Calculated properties

Zn2SnO4 (P4122) with F replacing 6.25% of the O atoms, i.e. 3.1×10²¹ F atoms per cm³, neutral charge state, periodic dopant images, 3 Zn and 1 Sn nearest neighbours, cell held at the pristine r2SCAN lattice, site symmetry 1, SOC neglected by TASK on r²SCAN geometries (remark: not checked against measurements; another form is close in energy, and other methods may prefer it) => doped-to-undoped band velocity ratio at the Fermi surface, corrected for supercell band folding 0.96, band-unfolding weight on the Fermi surface 92 %, proportion of the band's wavefunction weight on F sites at E = EF 3.3 %, contribution of the replaced host atom to the band at the Fermi surface before doping 3.4 %
transition state of the gas-phase abstraction Ru(cymene)(chd) + CH3 → Ru(cyclo[C(CH(CH3)2)CHCHC(CH2)CHCH])(chd) + CH4, doublet path; chd: 1,3-cyclohexadiene, cymene: p-cymene by ωB97X-D3(BJ) => bond-breaking C···H distance 1.30 angstrom, Mayer bond index of the breaking C···H bond 0.55, length of the forming C–H bond 1.39 angstrom, Mayer bond order (MBO) of the C–H bond being formed 0.51